Simulation summary

Formula, Symmetry, System, Theory, Remark, Result
MgZn7Se8, F-43m, "Al on Mg's site, an ordered alloy, in the growth that favours it most, with chemical potentials relative to the elements of -0.07 eV for Al and -1.24 eV for Mg", r2SCAN with HSE06 band edges, not checked against measurements, charge-state +1 formation energy (EF at the VB maximum) -1.83 eV; formation energy ΔEf with the Fermi level at the center of the bandgap -0.58 eV
ordered AlSb₀.₁₂₅As₀.₈₇₅, F4̄3m, "Cu on the Al site, an ordered alloy, on the 16e site with 3 As + 1 Sb neighbours at a mean 2.49 Å, in the growth that favours it most, with chemical potentials relative to the elements of -0.09 eV for Cu and -0.54 eV for Al", r2SCAN with HSE06 band edges, not checked against measurements, charge-state -2 formation energy (EF at the VB maximum) 3.88 eV
rutile MgF₂, P4₂/mnm, "Cd on the Mg site, in the growth that favours it most, with chemical potentials relative to the elements of -5.32 eV for Cd and -9.34 eV for Mg", r2SCAN with HSE06 band edges, not checked against measurements, charge-state 0 formation energy (EF at the VB maximum) 0.55 eV; charge-state -1 formation energy (EF at the VB maximum) 9.34 eV; charge-state -2 formation energy (EF at the VB maximum) 18.10 eV
ordered In₀.₂₅Al₀.₇₅P, P4̄3m, "Ru interstitial, an ordered alloy, in the growth that favours it most, with chemical potentials relative to the elements of -0.72 eV for Ru", r2SCAN with HSE06 band edges, a lower state may be missing; an unsure finite-size correction; not checked against measurements, charge-state +3 formation energy (EF at the VB maximum) 1.79 eV
ordered GeSe₀.₂₅S₀.₇₅, P1̄, "Ti on the Ge site, an ordered alloy, on the 2i site with 3 S neighbours at a mean 2.44 Å, with chemical potentials relative to the elements of 0 eV for Ti and 0 eV for Ge", r2SCAN+rVV10 with HSE06 band edges, not checked against measurements, charge-state +2 formation energy (EF at the VB maximum) -2.15 eV; charge-state +1 formation energy (EF at the VB maximum) -2.10 eV; charge-state 0 formation energy (EF at the VB maximum) -1.43 eV; charge-state -1 formation energy (EF at the VB maximum) -0.10 eV; charge-state -2 formation energy (EF at the VB maximum) 1.22 eV; formation energy ΔEf with the Fermi level at the center of the bandgap -1.43 eV
MgAl2O4 spinel, Fd-3m, "Re on Al's site, in the growth that favours it most, with chemical potentials relative to the elements of 0 eV for Re and -4.72 eV for Al", r2SCAN with HSE06 band edges, an unsure finite-size correction; not checked against measurements, charge-state +4 formation energy (EF at the VB maximum) -4.91 eV; charge-state +3 formation energy (EF at the VB maximum) -4.79 eV
YAG (Y₃Al₅O₁₂), -, "Pd on the Y site, in the growth that favours it most, with chemical potentials relative to the elements of -0.09 eV for Pd and -8.43 eV for Y", r2SCAN with HSE06 band edges, not checked against measurements, charge-state +2 formation energy (EF at the VB maximum) 0.07 eV; charge-state +1 formation energy (EF at the VB maximum) 0.66 eV; charge-state 0 formation energy (EF at the VB maximum) 2.24 eV; charge-state -1 formation energy (EF at the VB maximum) 4.89 eV; charge-state -2 formation energy (EF at the VB maximum) 9.11 eV; formation energy ΔEf with the Fermi level at the center of the bandgap 1.77 eV
zincblende CdS, -, "Pt on the Cd site, in the growth that favours it most, with chemical potentials relative to the elements of -0.14 eV for Pt and -0.66 eV for Cd", r2SCAN with HSE06 band edges, not checked against measurements, charge-state +2 formation energy (EF at the VB maximum) 1.49 eV; charge-state +1 formation energy (EF at the VB maximum) 1.47 eV; charge-state 0 formation energy (EF at the VB maximum) 2.42 eV; charge-state -1 formation energy (EF at the VB maximum) 4.18 eV; charge-state -2 formation energy (EF at the VB maximum) 6.70 eV; formation energy ΔEf with the Fermi level at the center of the bandgap 2.42 eV
Dy2O3, Ia-3, "Fe on Dy's site, on the 8a site with 6 O neighbours at a mean 2.28 Å, with chemical potentials relative to the elements of 0 eV for Fe and 0 eV for Dy", r2SCAN with HSE06 band edges, the guest's 4f shell is frozen; not checked against measurements, charge-state +2 formation energy (EF at the VB maximum) 3.78 eV; charge-state +1 formation energy (EF at the VB maximum) 4.93 eV; charge-state 0 formation energy (EF at the VB maximum) 6.36 eV; charge-state -1 formation energy (EF at the VB maximum) 9.97 eV; charge-state -2 formation energy (EF at the VB maximum) 15.27 eV; formation energy ΔEf with the Fermi level at the center of the bandgap 6.36 eV
zincblende GaP, -, "K on the Ga site, with the pure elements as reservoirs", DFT-HSE06, not converged with the cell's size; not checked against measurements, charge-state 0 formation energy (EF at the VB maximum) 4.50 eV
ordered GeSe₀.₇₅S₀.₂₅, P1̄, "Ca on the Ge site, an ordered alloy, on the 2i site with 1 S + 2 Se neighbours at a mean 2.53 Å, in the growth that favours it most, with chemical potentials relative to the elements of -4.42 eV for Ca and 0 eV for Ge", r2SCAN+rVV10 with HSE06 band edges, not converged with the cell's size; not checked against measurements, charge-state 0 formation energy (EF at the VB maximum) 0.78 eV; formation energy ΔEf with the Fermi level at the center of the bandgap 0.78 eV
tetragonal PbTiO₃, P4mm, "Pt on the Pb site, in the growth that favours it most, with chemical potentials relative to the elements of 0 eV for Pt and -1.58 eV for Pb", r2SCAN with HSE06 band edges, not checked against measurements, charge-state +2 formation energy (EF at the VB maximum) 0.85 eV; charge-state +1 formation energy (EF at the VB maximum) 1.02 eV; charge-state 0 formation energy (EF at the VB maximum) 1.29 eV; formation energy ΔEf with the Fermi level at the center of the bandgap 1.29 eV
ordered Mg₀.₅Zn₀.₅O, Pmc2₁, "Re on the Mg site, an ordered alloy, in the growth that favours it most, with chemical potentials relative to the elements of 0 eV for Re and -3.48 eV for Mg", r2SCAN with HSE06 band edges, the host itself is unstable; the chemical potentials are unsure; not checked against measurements, charge-state +2 formation energy (EF at the VB maximum) -2.18 eV; charge-state +1 formation energy (EF at the VB maximum) 0.81 eV; charge-state 0 formation energy (EF at the VB maximum) 3.93 eV; charge-state -1 formation energy (EF at the VB maximum) 7.93 eV
zincblende ZnSe, -, "O interstitial, in the growth that favours it most, with chemical potentials relative to the elements of -1.58 eV for O", r2SCAN with HSE06 band edges, a lower state may be missing; not checked against measurements, charge-state +1 formation energy (EF at the VB maximum) 1.68 eV
ζ-Nb₂O₅, -, "As on the O site, on the 8f site with 2 Nb neighbours at a mean 1.94 Å, in the growth that favours it most, with chemical potentials relative to the elements of 0 eV for As and -3.19 eV for O", r2SCAN with HSE06 band edges, not checked against measurements, charge-state +2 formation energy (EF at the VB maximum) -2.58 eV
galena (PbS), Fm3̄m, "Al interstitial, in the growth that favours it most, with chemical potentials relative to the elements of -1.29 eV for Al", r2SCAN+rVV10 with HSE06 band edges, a lower state may be missing; not checked against measurements, charge-state +3 formation energy (EF at the VB maximum) -0.02 eV; formation energy ΔEf with the Fermi level at the center of the bandgap 1.19 eV
rock-salt PbSe, Fm-3m, "Sb on Pb's site, in the growth that favours it most, with chemical potentials relative to the elements of 0 eV for Sb and -0.85 eV for Pb", r2SCAN+rVV10 with HSE06 band edges + a hydrogenic model with r2SCAN's band mass, not checked against measurements, charge-state 0 formation energy (EF at the VB maximum) 0.62 eV
2H-MoTe₂, P6₃/mmc, "Cu on the Mo site, in the growth that favours it most, with chemical potentials relative to the elements of -0.14 eV for Cu and -0.92 eV for Mo", r2SCAN+rVV10 with HSE06 band edges, the defect may not keep this charge in a larger cell; not checked against measurements, charge-state -3 formation energy (EF at the VB maximum) 5.52 eV; charge-state -4 formation energy (EF at the VB maximum) 6.92 eV
ordered AlSb₀.₅As₀.₅, P4̄m2, "Mn on the Al site, an ordered alloy, in the growth that favours it most, with chemical potentials relative to the elements of -0.43 eV for Mn and -0.3 eV for Al", r2SCAN+rVV10 with HSE06 band edges, the defect may not keep this charge in a larger cell; not checked against measurements, charge-state +2 formation energy (EF at the VB maximum) 1.96 eV; charge-state +1 formation energy (EF at the VB maximum) 1.36 eV
ordered ZnSe₀.₂₅S₀.₇₅, P4̄3m, "C on the S site, an ordered alloy, with the pure elements as reservoirs", DFT-HSE06, not checked against measurements, charge-state -1 formation energy (EF at the VB maximum) 7.41 eV; charge-state -2 formation energy (EF at the VB maximum) 9.24 eV
ordered AlSb₀.₇₅As₀.₂₅, P4̄3m, "Ag interstitial, an ordered alloy, in the growth that favours it most, with chemical potentials relative to the elements of 0 eV for Ag", r2SCAN+rVV10 with HSE06 band edges, a lower state may be missing; the defect may not keep this charge in a larger cell; not checked against measurements, charge-state +2 formation energy (EF at the VB maximum) 1.08 eV
Al3 N4 Y1, Cm, "vanadium on the Y site, an ordered alloy, in the growth that favours it most, with chemical potentials relative to the elements of -0.57 eV for V and -1.79 eV for Y", r2SCAN with HSE06 band edges, the host itself is unstable; the chemical potentials are unsure; not checked against measurements, charge-state +2 formation energy (EF at the VB maximum) -5.18 eV; charge-state +1 formation energy (EF at the VB maximum) -3.50 eV; charge-state 0 formation energy (EF at the VB maximum) -0.82 eV; charge-state -1 formation energy (EF at the VB maximum) 3.14 eV; formation energy ΔEf with the Fermi level at the center of the bandgap -1.65 eV
stibnite Sb₂S₃, -, "Bi on the S site, on the 4c site with 3 Sb neighbours at a mean 2.75 Å, in the growth that favours it most, with chemical potentials relative to the elements of -0.34 eV for Bi and -0.53 eV for S", r2SCAN+rVV10 with HSE06 band edges, a lower state may be missing; not checked against measurements, charge-state +1 formation energy (EF at the VB maximum) 0.39 eV; charge-state 0 formation energy (EF at the VB maximum) 1.59 eV; formation energy ΔEf with the Fermi level at the center of the bandgap 1.30 eV
zincblende ZnS, F4̄3m, "Co on the Zn site, in the growth that favours it most, with chemical potentials relative to the elements of -0.32 eV for Co and -1.23 eV for Zn", r2SCAN with HSE06 band edges, not checked against measurements, charge-state 0 formation energy (EF at the VB maximum) 0.08 eV; charge-state -1 formation energy (EF at the VB maximum) 2.82 eV; formation energy ΔEf with the Fermi level at the center of the bandgap 0.08 eV
Ga1 In1 O4 Zn1, R3m, "Al interstitial, in the growth that favours it most, with chemical potentials relative to the elements of -3.89 eV for Al", r2SCAN with HSE06 band edges, a lower state may be missing; the guest may have taken a host atom's site; an unsure finite-size correction; not checked against measurements, charge-state +3 formation energy (EF at the VB maximum) -5.04 eV; formation energy ΔEf with the Fermi level at the center of the bandgap -0.50 eV
ScAl7N8, Cm, "Mn on Al's site, an ordered alloy, on the 2a site with 4 N neighbours at a mean 1.91 Å, in the growth that favours it most, with chemical potentials relative to the elements of -0.43 eV for Mn and -2.23 eV for Al", r2SCAN with HSE06 band edges, the host itself is unstable; the chemical potentials are unsure; an unsure finite-size correction; not checked against measurements, charge-state +3 formation energy (EF at the VB maximum) -1.76 eV
cubic SrTiO₃, -, "Co on the Sr site, in the growth that favours it most, with chemical potentials relative to the elements of 0 eV for Co and -4.79 eV for Sr", r2SCAN with HSE06 band edges, not checked against measurements, charge-state +2 formation energy (EF at the VB maximum) -0.97 eV; charge-state 0 formation energy (EF at the VB maximum) 1.35 eV; charge-state -1 formation energy (EF at the VB maximum) 4.25 eV; formation energy ΔEf with the Fermi level at the center of the bandgap 1.35 eV
β-Ga2O3, C2/m, "interstitial Pt, with the pure elements as reservoirs", DFT-HSE06, a lower state may be missing; a hybrid suits this metal reservoir poorly; not checked against measurements, charge-state +2 formation energy (EF at the VB maximum) -0.14 eV
zincblende CdTe, F4̄3m, "Mo interstitial, in the growth that favours it most, with chemical potentials relative to the elements of 0 eV for Mo", r2SCAN+rVV10 with HSE06 band edges, a lower state may be missing; the defect may not keep this charge in a larger cell; an unsure finite-size correction; not checked against measurements, charge-state +4 formation energy (EF at the VB maximum) 2.11 eV
ordered PbZr₀.₅Ti₀.₅O₃, R3m, "As on the O site, on the 9b site with 1 Zr + 1 Ti + 1 Pb neighbours at a mean 2.19 Å, in the growth that favours it most, with chemical potentials relative to the elements of -0.07 eV for As and -2.35 eV for O", r2SCAN with HSE06 band edges, an unsure finite-size correction; not checked against measurements, charge-state +7 formation energy (EF at the VB maximum) -8.23 eV
zincblende GaSb, F4̄3m, "Sc on the Ga site, in the growth that favours it most, with chemical potentials relative to the elements of -2.27 eV for Sc and -0.42 eV for Ga", r2SCAN+rVV10 with HSE06 band edges, an unsure finite-size correction; not checked against measurements, charge-state 0 formation energy (EF at the VB maximum) 1.71 eV; charge-state -1 formation energy (EF at the VB maximum) 2.94 eV; charge-state -2 formation energy (EF at the VB maximum) 4.36 eV; formation energy ΔEf with the Fermi level at the center of the bandgap 1.71 eV
Bi1 Sb1 Te3, P2/m, "S on the Te site, an ordered alloy, on the 2n site with 1 Sb + 2 Bi neighbours at a mean 3.04 Å, in the growth that favours it most, with chemical potentials relative to the elements of -0.35 eV for S and 0 eV for Te", r2SCAN+rVV10 with HSE06 band edges, an unsure finite-size correction; not checked against measurements, charge-state +2 formation energy (EF at the VB maximum) 1.07 eV; charge-state 0 formation energy (EF at the VB maximum) 0.35 eV; formation energy ΔEf with the Fermi level at the center of the bandgap 0.35 eV